Computed values

Li4CuCl5 (I4/mmm) by r2SCAN+rVV10 -> ρ 2.73 g/cm3, E_hull (compound itself excluded from the hull) 38 meV atom⁻¹, cohesive energy of the solid 3.51 eV/atom
CsLiBe2Cl6 (P1) by DFT-HSE06 -> calculated bandgap 7.59 eV
Li2FeIO6 (R-3) by r2SCAN+U -> ρ 4.86 g/cm3, E_hull (compound itself excluded from the hull) 7 meV atom⁻¹
BaPd2Ge (Pmmn) by phonons alone in PBEsol, at 300 K -> electron mean free path at 300 K 9.6 nm
indium telluride chloride (P21/c) by r2SCAN+rVV10 -> largest principal effective mass of holes 11.6 m_0, splitting between the top two valence bands at the VBM 0.33 eV, minimum energy separation to the next conduction band for states near the CBM 0.00 eV, smallest energy separation to the next band among states near the valence band maximum 0.01 eV, energy of the lowest opposite-spin conduction state above the conduction band minimum 0.00 eV, splitting between the spin-up and spin-down valence band maxima 0.00 eV
RaGe2Br6 (P4/mmm) by r2SCAN+rVV10 with independent particles and r2SCAN+rVV10's gap -> ε∞ (IPA) 6.79, spread of the absorption onset energy E_onset between polarisations 0.49 eV
NaBiO2 (R-3m) by DFT-r2SCAN -> ρ 7.29 g/cm3, cohesive energy of the solid 3.62 eV/atom
Mo3Al8 (C2/m) by DFT-r2SCAN -> atomic volume 14.9 Å^3/atom
SrBr2·H2O (Pnma) by r2SCAN+rVV10 -> formation energy -1.79 eV/atom [measured: formation enthalpy -246.2 kcal/mol for SrBr2(H2O)1 (single crystal, 298 K)]
Ge2ICl3 (Pm) by r2SCAN+rVV10 with independent particles and HSE06's gap, at 589 nm -> optical birefringence at λ = 589 nm (provided ħω is below the direct bandgap) 0.358, refractive index at 589 nm (for photon energies below the direct gap) 2.36
NaGeI3 (R3c) by r2SCAN+rVV10 -> atomic volume 36.3 Å^3/atom
Lu4O5S (P-3m1) by DFT-HSE06 -> calculated minimum direct band gap 4.38 eV
InHfS4Cl (Pmmn) by r2SCAN+rVV10 -> electron DOS mass 0.73 m_0, m*e along the lightest axis 0.28 m_0, maximum directional electron effective mass 2.94 m_0, energy of the next band above the CBM at the same k-point, relative to the CBM 0.43 eV, m*_DOS,h 1.74 m_0, hole effective mass in the lightest direction 0.47 m_0
W2Te3O15 (R-3c), element: Te by r2SCAN, harmonic -> r2SCAN frequency of the lowest optical mode at Γ (negative values denote imaginary frequencies) 73 1/cm, highest zone-centre mode frequency from r²SCAN, neglecting LO–TO splitting 978 1/cm, ω_min at cell-doubling q-points (r2SCAN, negative if imaginary) 37 1/cm, frequency of the most unstable phonon mode from r2SCAN (negative, or 0 if all modes are stable) 0 1/cm, maximum phonon frequency (r2SCAN) 978 1/cm, average phonon frequency ⟨ω⟩ calculated with r2SCAN 412 1/cm
ReNiRu2 (Cmcm) by DFT-r2SCAN -> magnetic moment per atom 0.00 Bohr magnetons per atom
Cu2MgGeSe4 (I-4) by r2SCAN+rVV10 -> magnetic moment per atom 0.00 Bohr magnetons per atom